Simulation summary

NbV2Mn3Al6 (Imm2) by LAK (remark: doubtful: it includes the strain energy of another functional's geometry) → mixing energy relative to VMnAl2 and NbMnAl2 in the F-43m structure 5.414 meV/atom
double perovskite Sr2AlTaO6 (Fm-3m, No. 225), biaxially strained by +3% in the (110) plane by r²SCAN → energy relative to the unstrained structure 24.36 meV/atom, ⟨σ∥⟩ (tension positive) 10.47 GPa
Ti3NbMoGa3 (P4mm) by HSE12s → density of states within about 0.2 eV of the Fermi energy 0.664 states/eV per atom
Ti2RhPtAl2 (P-6m2, No. 187) by MS-PBEl → density of states within about 0.2 eV of the Fermi energy 0.604 states/eV per atom